Q: What does r2SCAN+rVV10 give for a slab model of the tetragonal Hf0.5Zr0.5O2 (101) surface (P42/nmc, free-standing, 6 cation layers) (indexed on a 3.6 × 3.6 × 5.2 Å cell, Hf and Zr in alternate planes, with 2 H2O taken up on each face, doped with 2 La for Hf and 1 O vacancy per 45 Å² cell, dopants in the outermost cation layer at the face with the higher vacuum level before doping) (remark: this method missed its lab check; includes a lasting rearrangement of the host; the doped film is only metastable with the dopants in the middle)?
A: The segregation energy from the film's middle (negative if favorable) is -0.630 eV per La.